Simulation summary

Pt3PdGe2Si2 (space group Pm) by LDA → density of states within about 0.4 eV of the Fermi energy 0.270 states/eV per atom
Mn2CoNiP2 (space group P21/m) by r2SCAN → density of states within about 0.4 eV of the Fermi energy 0.458 states/eV per atom, spin polarization near the Fermi level -25.90 %, largest local spin magnetic moment μ_spin 2.906 μ_B